Crystal	Symmetry	Case	Theory	Remark	Result
gaseous InH(NH2)⁻	-	singlet, anion of: amidohydridoindium	ωB97X-D3(BJ)	a structure keeps a stray imaginary mode	q_Hirshfeld(In) -0.28 e; partial charge (Hirshfeld) of the lone H on central In -0.29 e; Hirshfeld group charge q(NH2) of the amido ligand -0.43 e
amorphous InGaZnO_x (In/Ga/Zn molar ratio 10/1/1)	-	O atom (bonded to 3 In and 1 Zn; 3.50 Å from the defect) at interstitial H (charge -1; as a hydroxyl; nearest metals In at 2.6 Å, In at 2.6 Å, In at 2.6 Å, In at 2.7 Å and In at 3.4 Å)	LAK on r2SCAN geometries	such values missed their lab check; a learned potential made the glass; it may ionize in a larger cell; metals trap two of the electrons, and in HSE06 such forms are almost never as stable as charge +1	C_Q(¹⁷O) 1.77 MHz
gas-phase ion-pair formation e⁻ + V(OMe)2 → V(OMe)⁺ + OCH3⁻ + e⁻	-	-	B2GP-PLYP-D3(BJ)//ωB97X-D3(BJ)	not checked against measurements	0 K thermochemical threshold energy 9.79 eV
Cu2O(100) with bridging OH at an areal density of 5.6/nm², standing in for copper's native oxide	-	HfCl4 adsorbed on a full inhibitor layer of (dimethylamino)trimethylsilane (bound by SiMe3(NMe2) + H* → SiC3H9* + C2H7N; 2.8 per nm²), less one molecule per cell,, supercell area 1.43 nm², p_gas = 10 Pa	transition-state theory on r2SCAN+rVV10	not checked against measurements; with estimated vibrations	log10(equilibrium coverage) of the molecularly adsorbed species at 250 °C, as a fraction of sites and with reactions neglected 0.0
gas-phase ligand exchange between Zn(C2H5)2 and Si2H6 to form ZnH(C2H5) and CH3CH2SiH2SiH3	-	-	r2SCAN-D4//ωB97X-D3(BJ)	not checked against measurements	ΔrH(298 K) -21.1 kJ mol⁻¹
a free-standing (111) film of 5 cation layers cut from polar orthorhombic (Pca21) Hf0.5Zr0.5O2	-	polar axis c, Hf and Zr in alternate planes, with 1 H2O taken up on each face per 45 Å² cell	r2SCAN+rVV10	not checked against measurements	E(parent bulk) − E(monoclinic P21/c bulk) 38.7 meV per cation
splitting of surface-bound BO into adsorbed boron and oxygen atoms on Ir(211)	-	-	RPBE//rev-vdW-DF2	the barrier may be too low, as DFT didn't follow the whole path	reaction barrier measured from the adsorbed reactant 1.53 eV
a-InZnO (In:Zn = 1:1)	-	O atom (bonded to 4 In at 2.11 to 2.18 Å), no defects, quench #2	r2SCAN	such values missed their lab check; a learned potential made the glass; the sign means little, as η is near 1	C_Q(¹⁷O) -1.40 MHz; quadrupole asymmetry parameter η 0.94
the aqueous cleavage of the Si-O bond of Si(CH3)2(OSi(CH3)3)-OSi(CH3)3 by acid hydrolysis with H3O⁺	-	3 further explicit waters, etchant at 1 mol/L, direct path with no adduct	ωB97M-V/C-PCM//B3LYP-D4	this method missed its lab check; the change with temperature is unreliable; the vibrations don't confirm a saddle; probably too high, as the hydronium must stay beside the bond	lg(k/s⁻¹) per bond from Eyring theory at 80 °C and c(etchant) = 1 mol/L -2.5; lg(k/s⁻¹) per bond from Eyring theory at 160 °C and c(etchant) = 1 mol/L -1.4
GaCl(g) + e⁻ → Ga⁻(g) + Cl(g)	-	-	ωB97M-V//ωB97X-D3(BJ)	not checked against measurements; an atom's spin-orbit lowering may be too small	0 K thermochemical threshold energy 4.58 eV
Ge-doped tetragonal Hf0.5Zr0.5O2 (P42/nmc) with 6.25% of the cation sites substituted	-	-3% biaxial strain relative to the polar phase's (111) plane, lowest-energy orientation for this phase, one Hf15Zr15Ge2O64 SQS cell	r2SCAN+rVV10	not checked against measurements; the tetragonal cell is distorted, and is tetragonal only on average	mean optical dielectric constant 4.80
NiAs-type IrSb	-	geometry optimized at the r²SCAN level	PBEsol	the lattice has imaginary phonons at 295 K in one or more functionals	average Fermi velocity 8.35 ×10⁵ m/s
C	Fd-3m	N on C's site, neutral, 1 unpaired electron	PBEsol (partly with r2SCAN force constants) + T-matrix and Boltzmann transport	the same calculation in r2SCAN missed its lab check; leaves out scattering by the defect's spin or reorientation; from a small supercell, whose images affect the defect strongly	defect concentration for a 10% reduction in lattice thermal conductivity at room temperature 6.2e+18 cm^-3; defect concentration for a 50% reduction in lattice thermal conductivity at room temperature 9.3e+19 cm^-3
gas-phase reaction MoCl5 + SiH(OSiH3)3 → MoHCl4 + SiCl(OSiH3)3	-	second reactant: a molecular model of a hydride; surface modeled: silica	transition-state theory with Eckart tunneling on ωB97M-V//ωB97X-D3(BJ)	not checked against measurements	log10 of the bimolecular rate constant in cm³/(molecule·s) at 100 °C (high-pressure limit) -20.9; log10 of the bimolecular rate constant in cm³/(molecule·s) at 200 °C (high-pressure limit) -19.9; log10 of the bimolecular rate constant in cm³/(molecule·s) at 300 °C (high-pressure limit) -19.2; log10 of the bimolecular rate constant in cm³/(molecule·s) at 400 °C (high-pressure limit) -18.7
Ti(CH3)Cl3* fragmentation step giving TiCl3* + CH3* on a TiN(100) slab with an N/Ti mixed termination	-	-	r2SCAN+rVV10//rev-vdW-DF2	this method puts whole depositions too far uphill	surface reaction energy ΔE, each adsorbate in its own cell 0.95 eV
clean (0001) face of Al2O3 in the alpha phase	-	O atom (bonded to H and C) of intact adsorbed HCOOH, surface coverage 0.73 nm⁻²	r2SCAN on r2SCAN+rVV10 geometries	at best metastable, as a reacted form is lower	O Bader charge (ground state) -1.20 e
isolated neutral B–Mo atom pair	-	lowest electronic state found, relative to the separated-atom limit	scalar-relativistic r2SCAN	not checked against measurements	interaction energy ΔE_int at 1.5 Å -0.130 eV; interaction energy ΔE_int at 1.6 Å -1.287 eV
elementary step Mo(N(CH3)2)(NH3)* → Mo(NH3)* + N(CH3)2* over β-Mo2N(001) with mixed Mo/N termination	-	-	r2SCAN+rVV10//rev-vdW-DF2	the same calculation in rev-vdW-DF2 missed its lab check	reaction barrier measured from the adsorbed reactant 0.87 eV
unpassivated Rh(111) surface	-	reaction Ni(CO)4 → Ni(CO)3* + CO* (dissociative adsorption), 0.99 nm² surface cell	rev-vdW-DF2//r2SCAN+rVV10	not checked against measurements; its electronic state is in doubt; r2SCAN+rVV10's magnetism here may be an artefact	reactant adsorption energy (negative if bound) -3.43 eV; product energy referenced to the separated reactants -3.79 eV
amorphous Si3N4 with 4.3 NH2 and 4.3 NH per nm²	-	reaction Mo(CO)6 → Mo(CO)5* + CO at a full inhibitor layer of HCOOH (bound by HCOOH + NH2* → CHO2* + NH3; 4.3 per nm²), 1.16 nm² cell	r2SCAN+rVV10	not checked against measurements; an unconfirmed saddle; its edge-sharing tetrahedra may be unusually reactive; one patch of a glass that a learned potential made; the slab has a lower form	saddle-point energy relative to the isolated reactants 0.79 eV; Ea from the adsorbed state 1.35 eV; transition-state energy difference between the inhibited and uninhibited surfaces (inhibited − uninhibited, each at its best site) 0.25 eV
WSi2	I4/mmm, No. 139	unsupported (001) film with a thickness of 1.17 nm, made, atomic layers: 9, termination: Si on W (both surfaces), as-cut outer layer spacing: 1.29 Å	PBEsol on rescaled r2SCAN geometries	-	N(EF) 0.482 states/(eV atom)
amorphous InGaZnO_x (In/Ga/Zn molar ratio 3/1/2)	-	O atom (bonded to 3 In and 1 Zn; 3.23 Å from the defect) at interstitial H (charge -1; as a hydroxyl; nearest metals In at 2.6 Å, In at 2.7 Å, In at 3.0 Å, In at 3.0 Å and In at 3.1 Å)	r2SCAN	such values missed their lab check; a learned potential made the glass; the structure isn't a minimum in HSE06; it may ionize in a larger cell; metals trap two of the electrons, and in HSE06 such forms are almost never as stable as charge +1; includes a lasting rearrangement of the glass	C_Q(¹⁷O) 3.21 MHz; quadrupole asymmetry parameter η 0.78
Gd- and Ta-codoped o-ZrO2 (Pca2₁), Gd at 6.25% and Ta at 6.25% of the cation sublattice	-	stress-free, single Zr28Gd2Ta2O64 special quasirandom structure, collective polarization reversal through the Pbcm intermediate with oxygen crossing the cation planes	r2SCAN+rVV10	-	mean anion shift relative to the cation sublattice 0.701 Å; path-averaged effective charge of an anion -2.02 e
amorphous InGaZnO_x (In/Ga/Zn molar ratio 2/1/1)	-	O atom (of a hydroxyl; neighbours In at 2.27 Å (which has 6 O), In at 2.27 Å (5 O), In at 2.40 Å (5 O); H at 0.987 Å; 0.99 Å from the defect) at an O vacancy holding two H (charge +2; as one H on metal and a hydroxyl; the missing O was bonded to 3 In; nearest metals In at 1.9 Å, In at 2.1 Å, In at 2.3 Å, In at 3.1 Å and Ga at 3.3 Å)	r2SCAN	not checked against measurements; a learned potential made the glass; without the cell's charged background, about 0.2 eV higher per unit of positive charge; with the core hole its sign may differ	O 1s XPS binding energy shift (initial-state approximation) referenced to the mean of all O sites in the defect-free film 1.03 eV; O 1s binding energy shift in the initial-state approximation, relative to the same atom without the defect 1.27 eV
a Si dangling bond (backed by three N) near the interface of Si3N4 on the polar faces of GaN	-	5.1 Å into the amorphous Si3N4 from interface 2, the N face, (000-1), of GaN against Si3N4, total charge 0, reaction: Si• + HF → Si-F + H	LC-ωPBE	one path at one site in one model; the start was held apart, and is no minimum; the path dips below its start; not checked against measurements	ΔE = E_final − E_initial -0.38 eV
gas-phase oxidative addition IrCp(CO) + HI → IrHCpI(CO)	-	-	ωB97X-D3(BJ)	-	iodine–hydrogen distance across the broken bond in the product 2.88 Å; MBO of the broken I–H bond in the product 0.03; r(Ir–I) for the bond formed in the product 2.62 Å; Mayer's bond order for the new iridium-iodine bond in the reaction product 0.79; r(Ir–H) for the bond formed in the product 1.58 Å; Mayer's bond order for the new iridium-hydrogen bond in the reaction product 0.86
Ni3Al	Pm-3m, No. 221	boron interstitial defect, energetically favored site, boron surrounded by 6 Ni, supplied by B2H6 decomposition giving off H2	RPBE on rescaled r2SCAN geometries	not checked against measurements; run without spin, though r2SCAN would give the crystal moments	dissolution energy neglecting zero-point vibrations -0.73 eV; impurity solution energy after r2SCAN zero-point correction -1.02 eV
amorphous SiO2 slab bearing 4.1 OH per square nanometer of surface	-	band of the rock of CH3 bonded to N (mixed with the bend of OH bonded to Si; umbrella of CH3 bonded to Si; the higher in wavenumber of 2 such; 2 modes per cell) at the reacting site after the step O-H* + SiMe3(NMe2) → O-SiMe2(NMe2)* + CH4, cell area 1.5 nm²	PBEsol	such values missed their lab check in r2SCAN+rVV10; one small patch, and a learned potential made the glass; the product may have lower forms	ω_harm (intensity-weighted mean) 1281 cm^-1
low-density a-InGaZnO4 (ρ = 5.24 g/cm³)	-	Ga atom (bonded to 4 O; 3.77 Å from the defect) at an O vacancy holding one H (charge -1; as H on metal; the missing O was bonded to 1 In, 1 Ga and 1 Zn; nearest metals Zn at 1.6 Å, Ga at 2.1 Å, In at 2.7 Å, In at 3.6 Å and In at 3.7 Å)	r2SCAN	not checked against measurements; a learned potential made the glass; metals trap two of the electrons, and in HSE06 such forms are almost never as stable as charge +1; includes a lasting rearrangement of the glass; without the cell's charged background, about 0.2 eV higher per unit of positive charge; with the core hole its sign may differ	Ga 1s XPS binding energy shift (initial-state approximation) referenced to the mean of all Ga sites in the defect-free film 0.04 eV; Ga 1s binding energy shift in the initial-state approximation, relative to the same atom without the defect -0.05 eV
the reaction AlH2Cl* → AlH2* + Cl* on Al/Co-terminated CoAl(110)	-	-	r2SCAN+rVV10//rev-vdW-DF2	the same calculation in rev-vdW-DF2 missed its lab check; the slab's lower magnetic state isn't used	reaction barrier measured from the adsorbed reactant 1.03 eV; ETS relative to the gas-phase reactant -3.04 eV
a-InGaO (In:Ga = 3:1)	-	O atom (bonded to 2 In and 1 Ga; 2.76 Å from the defect) at an O vacancy holding one H (charge +1; as H on metal; the missing O was bonded to 1 In and 2 Ga; nearest metals Ga at 1.7 Å, In at 2.2 Å, Ga at 2.4 Å, Ga at 2.7 Å and Ga at 3.5 Å)	r2SCAN	not checked against measurements; a learned potential made the glass; without the cell's charged background, about 0.2 eV higher per unit of positive charge; with the core hole its sign may differ	O 1s XPS binding energy shift (initial-state approximation) referenced to the mean of all O sites in the defect-free film 0.04 eV; O 1s binding energy shift in the initial-state approximation, relative to the same atom without the defect 0.28 eV
L12 Al3Sc	-	tantalum atom occupying a scandium lattice site	r2SCAN	not checked against measurements	one third of the trace of the isotropic elastic dipole tensor, Tr(P)/3 (positive if the defect expands the lattice) -4.5 eV